{"compound": "LaCuS2", "space_group": "P21/c", "method": "DD-RSH-CAM+SOC", "calculated width of the largest electronic gap close to EF [eV]": 2.451, "calculated energy gap between occupied and unoccupied states [eV]": 2.451}
{"compound": "Ti3AgTe6", "space_group": "R-3", "method": "PET-OMAD-S (machine-learned potential)", "ΔEf [eV atom⁻¹]": -0.61}
{"compound": "In4Ga2Se5S", "space_group": "P3m1", "method": "DD-PBE0", "calculated width of the largest electronic gap close to EF [eV]": 1.159, "calculated energy gap between occupied and unoccupied states [eV]": 1.159}
{"compound": "BaSrCu2Si2(11-20) surface", "space_group": "P-3m1", "system": "4.1 Å thick", "method": "HSE", "calculated band gap [eV]": 0.00}